Computed values

- a-InGaZnO4 at a low density of 4.75 g/cm³, O atom (neighbours Ga at 1.82 Å (which has 3 O), Zn at 1.94 Å (4 O), In at 2.07 Å (5 O); 2.84 Å from the defect) at an O vacancy (charge 0; the missing O was bonded to 2 In and 1 Ga; nearest metals In at 1.7 Å, Ga at 1.7 Å, In at 1.8 Å, Zn at 3.4 Å and In at 3.8 Å): LAK with a full core hole on r2SCAN geometries (remark: such values missed their lab check; a learned potential made the glass) E_onset(with defect) − E_onset(without defect) for the same atom's O K-edge absorption -0.53 eV, O K-edge absorption centroid shift relative to the same atom without the defect 0.15 eV
- amorphous oxide with a metal composition of In:Ga:Zn = 4:2:3, O atom (neighbours Zn at 2.00 Å (which has 4 O), In at 2.09 Å (5 O), In at 2.20 Å (5 O), In at 2.45 Å (6 O); 2.23 Å from the defect) at an O vacancy (charge +2; the missing O was bonded to 2 In, 1 Ga and 1 Zn; nearest metals Zn at 2.0 Å, In at 2.3 Å, In at 2.4 Å, Ga at 2.5 Å and Ga at 2.7 Å): r2SCAN with half a core hole (remark: such values missed their lab check; a learned potential made the glass) E_onset(with defect) − E_onset(without defect) for the same atom's O K-edge absorption -0.11 eV, O K-edge absorption centroid shift relative to the same atom without the defect -0.24 eV
- amorphous In-Ga mixed oxide with a molar In-to-Ga ratio of 1:1, O atom (neighbours Ga at 1.86 Å (which has 4 O), Ga at 1.90 Å (4 O), Ga at 1.92 Å (4 O); 2.61 Å from the defect) at an O vacancy (charge 0; the missing O was bonded to 2 In and 1 Ga; nearest metals In at 1.6 Å, In at 1.8 Å, Ga at 2.2 Å, Ga at 3.6 Å and Ga at 3.7 Å): r2SCAN with half a core hole (remark: such values missed their lab check; a learned potential made the glass) E_onset(with defect) − E_onset(without defect) for the same atom's O K-edge absorption -0.01 eV, O K-edge absorption centroid shift relative to the same atom without the defect -0.22 eV
- amorphous oxide with a metal composition of In:Ga:Zn = 5:1:3, O atom (neighbours In at 2.08 Å (which has 5 O), In at 2.16 Å (6 O), In at 2.19 Å (5 O), In at 2.33 Å (6 O); 2.54 Å from the defect) at an O vacancy (charge 0; the missing O was bonded to 3 In and 1 Zn; nearest metals Zn at 1.6 Å, In at 2.0 Å, In at 2.2 Å, In at 2.4 Å and In at 3.6 Å): LAK with a full core hole on r2SCAN geometries (remark: such values missed their lab check; a learned potential made the glass; it may ionize in a larger cell) E_onset(with defect) − E_onset(without defect) for the same atom's O K-edge absorption -0.37 eV, O K-edge absorption centroid shift relative to the same atom without the defect -0.14 eV
- amorphous oxide with a metal composition of In:Ga:Zn = 2:1:2, O atom (of a hydroxyl; neighbours Zn at 1.92 Å (which has 4 O), In at 2.18 Å (5 O); H at 0.990 Å; 0.99 Å from the defect) at interstitial H (charge +1; as a hydroxyl; nearest metals Zn at 2.4 Å, In at 2.5 Å, Ga at 2.5 Å, Ga at 2.5 Å and Zn at 2.6 Å): r2SCAN with half a core hole (remark: such values missed their lab check; a learned potential made the glass) E_onset(with defect) − E_onset(without defect) for the same atom's O K-edge absorption 1.39 eV, O K-edge absorption centroid shift relative to the same atom without the defect 0.99 eV
- amorphous oxide with a metal composition of In:Ga:Zn = 1:3:6, O atom (neighbours Ga at 1.86 Å (which has 4 O), Zn at 1.92 Å (3 O), Zn at 2.13 Å (4 O), In at 2.29 Å (6 O); 2.5 Å from the defect) at an O vacancy (charge +2; the missing O was bonded to 1 Ga and 3 Zn; nearest metals Zn at 2.2 Å, Ga at 2.5 Å, Zn at 2.6 Å, Zn at 2.7 Å and Zn at 3.4 Å): r2SCAN with half a core hole (remark: such values missed their lab check; a learned potential made the glass) E_onset(with defect) − E_onset(without defect) for the same atom's O K-edge absorption 0.17 eV, O K-edge absorption centroid shift relative to the same atom without the defect 0.09 eV
- amorphous oxide with a metal composition of In:Ga:Zn = 3:1:2, O atom (neighbours Ga at 1.88 Å (which has 3 O), Zn at 1.96 Å (4 O), In at 2.24 Å (5 O), Zn at 2.31 Å (4 O); 2.24 Å from the defect) at an O vacancy (charge 0; the missing O was bonded to 2 In, 1 Ga and 1 Zn; nearest metals Ga at 1.5 Å, In at 1.9 Å, Zn at 2.0 Å, In at 2.6 Å and Ga at 3.0 Å): LAK with a full core hole on r2SCAN geometries (remark: such values missed their lab check; a learned potential made the glass) E_onset(with defect) − E_onset(without defect) for the same atom's O K-edge absorption -0.15 eV, O K-edge absorption centroid shift relative to the same atom without the defect -0.43 eV
- amorphous oxide with a metal composition of In:Ga:Zn = 1:2:1, O atom (neighbours Ga at 1.86 Å (which has 3 O), Ga at 1.89 Å (5 O), Zn at 1.93 Å (4 O); 2.48 Å from the defect) at an O vacancy (charge 0; the missing O was bonded to 2 Ga and 1 Zn; nearest metals Ga at 1.5 Å, Ga at 1.6 Å, Zn at 2.1 Å, Zn at 3.4 Å and Ga at 3.5 Å): r2SCAN with a full core hole (remark: such values missed their lab check; a learned potential made the glass) E_onset(with defect) − E_onset(without defect) for the same atom's O K-edge absorption -0.29 eV, O K-edge absorption centroid shift relative to the same atom without the defect -0.02 eV